When gaseous BEt (name: ethylboron) is calculated with ωB97M-V//ωB97X-D3(BJ), the B 2p contribution to the hole orbital after ionisation without geometry relaxation is 40 %, the B 2s contribution to the hole orbital after ionisation without geometry relaxation is 38 %, the C 2p contribution to the hole orbital after ionisation without geometry relaxation is 11 %, the H 1s contribution to the hole orbital after ionisation without geometry relaxation is 4 %, the vacated-MO fraction outside the free atoms' occupied AO shells (vertical ionization) is 5 % and the r_rms (ionized orbital, vertical ionization) is 1.4 Å.

We ran ωB97M-V//ωB97X-D3(BJ) on gaseous BClBr (name: bromochloroboron) and found that its B 2p contribution to the hole orbital after ionisation without geometry relaxation is 32 %, its B 2s contribution to the hole orbital after ionisation without geometry relaxation is 28 %, its Br 4p contribution to the hole orbital after ionisation without geometry relaxation is 17 %, its Cl 3p contribution to the hole orbital after ionisation without geometry relaxation is 14 %, its vacated-MO fraction outside the free atoms' occupied AO shells (vertical ionization) is 10 % and its r_rms (ionized orbital, vertical ionization) is 1.7 Å.